Simulation summary

We ran DFT (r2SCAN) on an O atom (bonded to 1 In and 3 Zn; 3.25 Å from the defect) at interstitial H (charge -1; as H on metal; nearest metals Zn at 1.7 Å, Zn at 1.8 Å, Zn at 2.5 Å, Zn at 2.6 Å and Zn at 3.0 Å) in amorphous oxide of In and Zn in the atomic ratio 1:3 (remark: such values missed their lab check; a learned potential made the glass; usually not the lowest form at this charge; includes a lasting rearrangement of the glass; the sign means little, as η is near 1) and found that its quadrupole coupling C_Q of ¹⁷O is -3.26 MHz and its field-gradient asymmetry η is 0.99.
We ran LAK on r2SCAN geometries on an O atom (bonded to 3 Ga; 3.04 Å from the defect) at an O vacancy holding one H (charge -1; as H on metal; the missing O was bonded to 2 In and 1 Ga; nearest metals In at 1.6 Å, In at 2.0 Å, In at 2.9 Å, In at 3.5 Å and Ga at 3.5 Å) in amorphous InGaZnO4 of low density (5.24 g/cm³) (remark: such values missed their lab check; a learned potential made the glass; metals trap two of the electrons, and in HSE06 such forms are almost never as stable as charge +1) and found that its quadrupole coupling C_Q of ¹⁷O is 5.31 MHz.
When an O atom (bonded to 2 In and 2 Zn; 3.17 Å from the defect) at interstitial H (charge -1; as a hydroxyl; nearest metals Ga at 2.5 Å, In at 2.5 Å, In at 2.6 Å, In at 2.7 Å and Zn at 2.8 Å) in In-Ga-Zn oxide (amorphous, 1:1:4 metal atomic ratio) is calculated with HSE06 on r2SCAN geometries (remark: such values missed their lab check; a learned potential made the glass; it may ionize in a larger cell; metals trap two of the electrons, and in HSE06 such forms are almost never as stable as charge +1; includes a lasting rearrangement of the glass), the quadrupole coupling C_Q of ¹⁷O is 2.94 MHz.
When an O atom (bonded to 2 In and 2 Zn; 2.51 Å from the defect) at an O vacancy holding one H (charge -1; as H on metal; the missing O was bonded to 3 In and 1 Zn; nearest metals Zn at 1.7 Å, In at 2.1 Å, In at 2.4 Å, In at 2.5 Å and In at 3.5 Å) in In-Ga-Zn oxide (amorphous, 3:1:2 metal atomic ratio) is calculated with DFT (r2SCAN) (remark: such values missed their lab check; a learned potential made the glass; it may ionize in a larger cell; metals trap two of the electrons, and in HSE06 such forms are almost never as stable as charge +1), the quadrupole coupling C_Q of ¹⁷O is -1.68 MHz and the field-gradient asymmetry η is 0.35.
When an O atom (bonded to 4 In; 3.03 Å from the defect) at interstitial H (charge -1; as H on metal; nearest metals In at 1.8 Å, Zn at 1.9 Å, In at 2.5 Å, In at 2.8 Å and Zn at 2.8 Å) in amorphous In-Zn oxide (In:Zn = 1:1) is calculated with DFT (r2SCAN) (remark: such values missed their lab check; a learned potential made the glass; usually not the lowest form at this charge), the quadrupole coupling C_Q of ¹⁷O is 2.41 MHz and the field-gradient asymmetry η is 0.89.
When an O atom (bonded to 2 In and 1 Ga at 1.84 to 2.15 Å) in In-Ga-Zn oxide (amorphous, 2:2:1 metal atomic ratio) (defect-free, melt-quenched sample 8) is calculated with DFT (r2SCAN) (remark: such values missed their lab check; a learned potential made the glass), the quadrupole coupling C_Q of ¹⁷O is 4.78 MHz and the field-gradient asymmetry η is 0.78.
We ran LAK on r2SCAN geometries on an O atom (bonded to 3 Ga at 1.88 to 1.90 Å) in a-Ga$_{2}$O$_{3}$ (defect-free, melt-quenched sample 4) (remark: such values missed their lab check; a learned potential made the glass) and found that its quadrupole coupling C_Q of ¹⁷O is 5.45 MHz.
When an O atom (bonded to 1 Ga and 2 Zn; 3.81 Å from the defect) at interstitial H (charge +1; as a hydroxyl; nearest metals Ga at 2.4 Å, Zn at 2.6 Å, Zn at 2.8 Å, Ga at 2.8 Å and In at 3.0 Å) in amorphous In-Ga-Zn oxide (In:Ga:Zn = 1:1:2) is calculated with HSE06 on r2SCAN geometries (remark: such values missed their lab check; a learned potential made the glass), the quadrupole coupling C_Q of ¹⁷O is 6.37 MHz.